GdPd2Ga2Si in Cmmm by PBEsol -> mixing energy relative to GdPd2Ga3 and GdPd2Si3 in the P6/mmm structure -21.95 meV atom⁻¹, Hill-averaged Poisson ratio 0.291, longitudinal wave velocity of the polycrystalline aggregate 4.926 km/s, aggregate shear-wave velocity VS 2.673 km/s, θD from the mean sound velocity 347.1 K